With r2SCAN's bands fitted to HSE06's (with spin-orbit coupling), we obtain for In4Te2S (Pnnm) (temperature: 300, bands: hse06, carriers: electrons, doping: 19) a band gap of the bands used, in HSE06 with spin-orbit coupling of 0.43 eV. With r2SCAN+rVV10, we obtain for Sr14Ge11N6 (Pmn2_1) a calculated band gap of 0.0 eV. With r2SCAN+U, we obtain for Cu2V2O7 (P-1) a formation energy of -1.8 eV per atom. With r2SCAN with the gap of G0W0 from r2SCAN, with independent particles, we obtain for Zn7InCrSn3ON11 (Pmn2_1) (gap: G0W0, wavelength: 193, period: 100, width: 30, height: 150) a film's refractive index n at 193 nm of 2.21 and a film's extinction coefficient k at 193 nm of 1.15. With HSE06 hybrid DFT, we obtain for Li2SiO3 (C2/m) a calculated least direct gap of 9.20 eV. With Boltzmann equation in the hybrid HSE06, we obtain for Pd3SnO8 (P2/m) (temperature: 300) a mean lattice thermal conductivity at 300 K by the Boltzmann equation in HSE06 of 47.51 W/(m K), a lattice thermal conductivity in its worst direction at 300 K by the Boltzmann equation in HSE06 of 5.49 W/(m K), a ratio of the best direction's lattice thermal conductivity to the worst's at 300 K by the Boltzmann equation in HSE06 of 18.84, a mean width of the phonons, as a share of their frequency, at 300 K by the Boltzmann equation in HSE06 of 0.41 % and a share of the lattice thermal conductivity that is tunnelling between modes at 300 K by the Boltzmann equation in HSE06 of 0.76 %. Calculations on ThSn6Ru4Te6 (R-3) with DFT (PBEsol) yield a formation energy of -0.4 eV per atom. With r2SCAN+U, with independent particles, we obtain for CaCu3V4O12 (R-3) (gap: HSE06, wavelength: 365, period: 100, width: 30, height: 150) a film's refractive index n at 365 nm of 2.74 and a film's extinction coefficient k at 365 nm of 1.13. With r2SCAN+rVV10, we obtain for Bi2GeTe4 (R-3m) a formation energy of -0.2 eV per atom. In experiments on it, the formation enthalpy is -149.8 kJ/mol (298 K, EMF). With r2SCAN meta-GGA, we obtain for SmAcBe2O5 (C2) a volume of 11 Å³ per atom. With DFT (PBEsol), we obtain for Mo2Si (P6_222) a density of 8.55 g/cm³, an energy above competing phases of 57 meV/atom and a states at Fermi level of 0.61 per eV per atom. With r2SCAN meta-GGA, we obtain for W5B2C4(20-23) surface (P6_3/mmc) a surface energy of 3.9 J/m². With a model fitted to full electron-phonon transport (PBEsol, on bands fitted to HSE06's, with spin-orbit coupling), we obtain for Y2TeS2 (Immm) (carriers: holes) a best power factor with holes, as a mean over directions, by a model fitted to full matrix elements of 3.7 μW/(cm K²). Calculations on Mg2CdSb2 (P42/nmc) with r2SCAN+rVV10 yield a calculated band gap of 1.1 eV. With HSEsol, we obtain for KUS3 (Pnma) a volume of 26 Å³ per atom. With r2SCAN meta-GGA, we obtain for NbGaSi (I4_1/amd) a shear modulus of 114 GPa and a Young's modulus of 276 GPa. Calculations on Ga4SnTe9 (P4) (temperature: 600, bands: hse06, carriers: electrons, doping: 19) with r2SCAN's bands fitted to HSE06's (with spin-orbit coupling) yield a band gap of the bands used, in HSE06 with spin-orbit coupling of 1.22 eV. Calculations on BiTeF (P4/nmm) with r2SCAN meta-GGA yield a formation energy of -1.1 eV per atom. Calculations on vanadium pentoxide (P4/n) with r2SCAN+U yield a shear modulus of 31 GPa and a Young's modulus of 70 GPa. Calculations on ScTiN2 (I4_1/amd) with r2SCAN meta-GGA yield a density of 4.86 g/cm³, an energy above competing phases of 26 meV/atom, a cohesive energy of 6.61 eV/atom and a states at Fermi level of 0.33 per eV per atom. With r2SCAN meta-GGA, we obtain for Pt4Cu3Ge (Im-3m) a density of 15.78 g/cm³, an energy above competing phases of 52 meV/atom, a cohesive energy of 5.01 eV/atom and a states at Fermi level of 0.51 per eV per atom. With HSE06 hybrid DFT, we obtain for SrSnSe2 (R-3m) a calculated least direct gap of 1.59 eV and a calculated band gap with spin-orbit coupling of 1.53 eV. Calculations on BiMgO3 (R3) (wavelength: 430, thickness: 400, diameter: 20, bias: 0.8, gap: HSE06, bands: semilocal) with HSE06, with r2SCAN's spin-orbit correction yield a calculated band gap in the photodiode of 2.17 eV. Calculations on ZrMo6S8 (P1) with r2SCAN meta-GGA yield a density of 5.39 g/cm³ and a cohesive energy of 5.17 eV/atom. With HSE06+D3, we obtain for Ca2Sb2Te2S3 (P-3m1) a calculated least direct gap of 1.27 eV, a density of 4.90 g/cm³ and an energy above competing phases of 41 meV/atom. Calculations on Pr2Cu2O5 (Pbam) with r2SCAN+U yield a volume of 12 Å³ per atom. With r2SCAN meta-GGA, we obtain for hafnium pyrophosphate (P2_1/c) (remark: without LO-TO splitting) a highest zone-center phonon of 1273 cm⁻¹. With r2SCAN meta-GGA, we obtain for W2IrAl2(110) surface (I4/mmm) a work function of 5.0 eV. With r2SCAN, for the best-conducting or the mean polarisation, we obtain for CaYHf2N4 (R-3m) a photon energy at which transitions between bands give an ε2 of 1 for the best-conducting or the mean polarisation of 0.44 eV and an energy of the lowest plasmon for the best-conducting or the mean polarisation of 1.78 eV. With r2SCAN meta-GGA, we obtain for Ti4ZnC3 (P6_3/mmc) a formation energy of -0.8 eV per atom. With AMSET without the carriers' screening of phonons (r2SCAN's bands fitted to HSE06's, with spin-orbit coupling), we obtain for ZnInSbTe (Pca2_1) (temperature: 600, bands: hse06, carriers: holes, doping: 19) a Seebeck coefficient with 10¹⁹ holes per cm³ at 600 K by AMSET of 322 μV/K, a peak power factor with holes at 600 K by AMSET of 14.8 μW/(cm K²), a peak power factor with holes at 600 K by AMSET along the best axis of 17.8 μW/(cm K²), a ratio of the best axis's peak power factor with holes at 600 K by AMSET to the worst axis's at that doping of 1.5 and a peak figure of merit with holes at 600 K for an assumed lattice of 0.54. With r2SCAN with independent particles and HSE06's gap, at 589 nm, we obtain for La3Ge6N11 (P4bm) (gap: HSE06, wavelength: 589, thickness: 500) a refractive index at 589 nm, if that lies below the direct gap of 2.34 and a birefringence at 589 nm, if that lies below the direct gap of 0.045.